- gas-phase dissociation ZnEtBr⁻ → ZnBr⁻ + C2H5: ωB97M-V//ωB97X-D3(BJ) (remark: not checked against measurements) dissociation energy at 0 K 0.95 eV
- α-quartz SiO2 (space group P3221), interstitial Pt, charge -1, spin 1/2, about C1 symmetry, nucleus: O with 2 Si at 1.60 to 1.86 Å and 1 Pt at 2.35 Å, 2.35 Å from the atom with the most spin: HSE (remark: this charge is never the stable one) ¹⁷O Fermi contact term -106 MHz, b(¹⁷O) in A∥ = a + 2b -31.3 MHz, ¹⁷O NQCC 3.96 MHz, asymmetry parameter of the electric-field-gradient (EFG) tensor 0.61, local spin population from Voronoi analysis 0.186 electrons, s-orbital spin population in the atom's PAW sphere 0.013 electrons
- amorphous InGaZnO4 (cooled at 3 K/ps), O atom (bonded to 1 In, 1 Ga and 2 Zn; 3.94 Å from the defect) at an O vacancy (charge 0; the missing O was bonded to 3 Ga; nearest metals Ga at 1.7 Å, Ga at 1.9 Å, Ga at 2.4 Å, Ga at 2.8 Å and Zn at 3.3 Å): r²SCAN (remark: not checked against measurements; a learned potential made the glass; with the core hole its sign may differ) initial-state oxygen 1s core-electron binding energy minus its mean value in the film without defects 0.39 eV, O 1s BE shift (initial state only, same atom, defective minus pristine) 0.14 eV
- AlMe2(OiPr) adsorbed on Si(100)-(2×1), with one Cl on each dimer atom, coverage 0.85 per nm², reacted: split into AlC4H10OCl (with Cl from the surface, unbound) and CH3 (on Si), 1 Al-C bond opened: HSE06-D3//r2SCAN+rVV10 (remark: not checked against measurements; counts from the monomer, though the vapour can be largely dimers; other products may be lower) E_ads for reactive adsorption from the gas phase (negative if exothermic) -1.49 eV
- antiparallel bilayer of PtSe2 on SnS2 in AbC CbA stacking, stacking written from the bottom layer up, anion sites capitalized, lattice mismatch fully accommodated by strain: DFT-LDA (remark: not checked against measurements; rough, as the gap is nearly or fully closed) stacking energy ΔE_stack relative to the AbC AcB registry 88.26 meV per unit cell, vdW gap d_vdW (atomic plane to atomic plane) 3.604 angstrom, potential step ΔV (upper minus lower vacuum) -25.4 mV
- gas-phase dissociative electron attachment e⁻ + SiF2(NEt2) → SiF2 + NEt2⁻: CCSD(T)//ωB97X-D3(BJ) (remark: not checked against measurements) thermodynamic threshold (T = 0 K) 1.29 eV
- Al(CH3)F2 adsorbed on Al/Ni-terminated NiAl(110): RPBE//rev-vdW-DF2 (remark: the same calculation in rev-vdW-DF2 missed its lab check on binding energies) ΔG_ads (harmonic approximation, 200 °C, 10 Pa) 0.35 eV, ΔG_ads (harmonic approximation, 300 °C, 10 Pa) 0.62 eV, ΔG_ads (harmonic approximation, 400 °C, 10 Pa) 0.88 eV
- Si dangling bond bonded to two C atoms and one N atom near the interface between nitrided SiO2 and 4H-SiC(11-20), 0.6 Å into the 4H-SiC from interface 1, total charge 0, reaction: Si-H + HF → Si-F + H2: HSE06 + transition-state theory with a kT/h prefactor (remark: one path at one site in one model; an end point may not be fully relaxed; not checked against measurements) log10 k_f (k_f in s⁻¹, ZPE-corrected) at 125 °C -1.6, log10 k_f (k_f in s⁻¹, ZPE-corrected) at 400 °C 4.5
- aqueous cleavage of the In-O bond of In(OH)2(H2O)-OZn(OH)(H2O)2 (a cluster model of an oxide of In, Ga, Zn or Sn, such as IGZO or ITO) by H3PO4, 1 M etchant, 3 more waters treated explicitly, bond from the metal to the incoming group forms first: ωB97M-V/SMD//B3LYP-D4 (remark: this method missed its lab check; the metal has fewer neighbors than in many solids, so may react far more easily than its film; the metal may hold too few waters; ωB97M-V's barriers on metals are below measured ones; forms with a further bridge, which can be much lower, were left out) Gibbs free energy barrier at 25 °C (largest rise from the reactants or any preceding minimum) 25.7 kJ mol⁻¹, log10 of the reaction rate per bond in 1/s from the Eyring equation at 25 °C with 1 M etchant 8.3
- aqueous cleavage of the Si-N bond of Si(SiH3)(NH2)2-NHSiH3 (a cluster model of silicon-rich nitride) by acid hydrolysis with H3O⁺, explicit solvation by 3 further H2O, 1 mol dm⁻³ etchant, by an associative mechanism: ωB97M-V/SMD//B3LYP-D4 (remark: this method missed its lab check; no saddle was found, so a constrained structure stands in for it) TS4 electronic energy relative to infinitely separated reactants (Si-N bond scission) -101.6 kJ mol⁻¹
- non-crystalline In–Ga–Zn oxide with [In]:[Ga]:[Zn] = 4:2:3, 24 Zn atoms, melt-quench model no. 6, without defects: r²SCAN (remark: not checked against measurements; a learned potential made the glass) mean initial-state Zn 1s BE shift of the 18 atoms with 4 O nearest neighbors (vs. the overall Zn mean) 0.04 eV, mean initial-state Zn 1s BE shift of the 6 atoms with 5 O nearest neighbors (vs. the overall Zn mean) -0.13 eV
- the second intermediate in the aqueous cleavage of the B-O bond of B(OH)2-OSi(OH)3 (a cluster model of borosilicate glass) by H2SO4, 3 further explicit waters, etchant at 1 mol/L, its parts already together, associative path; at this point: adduct: B3LYP-D4/C-PCM length of the B–O bond to the leaving group 1.539 angstrom
- the reaction SiF2CH3* → SiFCH3* + F* on Mo(110): harmonic transition-state theory on optB88-vdW//rev-vdW-DF2 (remark: the same calculation in rev-vdW-DF2 missed its lab check on barriers) log10(k_1/s⁻¹), forward step, T = 200 °C 7.5, log10(k_1/s⁻¹), forward step, T = 300 °C 8.5, log10(k_1/s⁻¹), forward step, T = 400 °C 9.2, base-10 logarithm of the per-site reverse rate constant in s⁻¹ at 300 °C and unit coverages 10.4
- gas-phase ion-pair formation e⁻ + NiCl2(cod) → NiCl(cod)⁺ + Cl⁻ + e⁻, cod: 1,5-cyclooctadiene: PBE0-D3(BJ)//ωB97X-D3(BJ) (remark: not checked against measurements; a ground state's spin is unsure) thermodynamic threshold (T = 0 K) 6.47 eV
- NbSi2 (space group P6222, no. 180), silicon atoms randomly occupying niobium lattice sites, Nb-site fraction 37%, overall site fraction 12.2/100: r2SCAN on PBEsol geometries (remark: the lattice partly rebuilt itself on relaxing) DOS at E_F 0.32 states/(eV atom)
- isolated neutral Co–Cu atom pair, zero of energy at infinitely separated atoms, lowest electronic state obtained: scalar-relativistic r2SCAN (remark: not checked against measurements) pair interaction energy at an interatomic distance of 0.25 Å 8298.1 eV, pair interaction energy at an interatomic distance of 0.3 Å 5368.8 eV, pair interaction energy at an interatomic distance of 0.35 Å 3670.5 eV, pair interaction energy at an interatomic distance of 0.4 Å 2528.9 eV, pair interaction energy at an interatomic distance of 0.45 Å 1727.3 eV, pair interaction energy at an interatomic distance of 0.5 Å 1205.8 eV
- β-Si3N4(0001) (6.0 NH2/nm², 6.0 NH/nm²), F atom (in C2F3O2, which has no bond to the surface; bonded to C; one of 3 alike) of reacted CF3COOH (split into C2F3O2 (with no bond to the surface) and H (on N)), coverage 0.67 × 10¹⁴ cm⁻²: r2SCAN ΔSCF on r2SCAN+rVV10 geometries (remark: its lab check passed, but had no case like this; other products may be lower) F 1s XPS peak position on a binding-energy scale zeroed at the adsorbate-free surface's vacuum level and calibrated with one measured line 692.05 eV
- gas-phase dissociation Se(OH)(OMe) → Se(OMe) + OH: PBE0-D3(BJ)//ωB97X-D3(BJ) (remark: not checked against measurements) bond cleavage energy at 0 K 2.79 eV
- aqueous-phase reaction of H3PO4 with the borosilicate glass cluster model Si(OH)3-OB(OH)3⁻ that breaks the Si–O bond, explicit solvation by 3 further H2O, 1 mol dm⁻³ etchant, by an associative mechanism: PBE0-D3(BJ)/SMD//B3LYP-D4 (remark: this method missed its lab check) Gibbs free energy barrier at 25 °C (largest rise from the reactants or any preceding minimum) 61.6 kJ mol⁻¹, log10 of the reaction rate per bond in 1/s from the Eyring equation at 25 °C with 1 M etchant 2.0
- Mo(PF3)3 adsorbed on Si-terminated Mo3Si(110): rev-vdW-DF2 minimum bond length from adsorbed-species molybdenum to surface silicon 2.61 angstrom, shortest adsorbate-surface Mo-Mo bond length 2.73 angstrom, longest Mo-P bond length in the adsorbate 2.33 angstrom, longest F-P bond length in the adsorbate 1.63 angstrom
- amorphous MoO3 with 4.1 OH per nm² (a model of molybdenum's native oxide), reaction [C4H9S]* + MoO2Cl2 → Cl* + [C4H9S]MoO2Cl at a full inhibitor layer of butanethiol (bound by BuSH + OH* → C4H9S* + H2O; 4.1 per nm²), less one molecule per cell,, 1.46 nm² cell, gas at 10 Pa: transition-state theory on r2SCAN+rVV10 (remark: not checked against measurements; from a constrained structure, not a true saddle; in the adsorbed product the ligand only bridges to the surface; its electronic state is in doubt; one patch of a glass that a learned potential made; with estimated vibrations) log₁₀ of the net reaction rate per surface site (s⁻¹) at 250 °C, side reactions ignored -2.6, log₁₀ of the net reaction rate per surface site (s⁻¹) at 400 °C, side reactions ignored -2.0, log₁₀ of the net reaction rate per surface site (s⁻¹) at 550 °C, side reactions ignored -1.6
- C2H5 on Co/Si-terminated CoSi2(110): RPBE//rev-vdW-DF2 (remark: the same calculation in rev-vdW-DF2 missed its lab check) formation energy ΔE_f with respect to gaseous CH4 and H2 1.44 eV
- pristine W(110), surface W atom (bonded to H and 10 W; level with the adsorbate-free surface's top heavy atom; one of 2 alike) beside reacted Mo(NMe2)4 (split into C8H22MoN4 (on W) and 2 × H (on W)), coverage 0.88 × 10¹⁴ cm⁻²: r2SCAN+rVV10 (remark: other products may be lower) W–H bond length 1.87 angstrom, d_min(W–W) 2.65 angstrom, upper end of the W–W bond-length range 3.16 angstrom
- TiN(111), with a full layer of O in the places of the next N, and H on one O in three, F atom (bonded to Ti of the surface) of reacted ClF3 (split into Cl (on Ti), 2 × F (on Ti) and HF (with H from the slab, with no bond to the surface)), coverage 1.08 per nm²: PBEsol ΔSCF on r2SCAN+rVV10 geometries (remark: not checked against measurements; an idealized termination; other products may be lower) F 1s binding energy shift relative to the average over inequivalent F atoms bonded to Cl in gas-phase ClF3, with the adsorbate-free surface's work function added -5.79 eV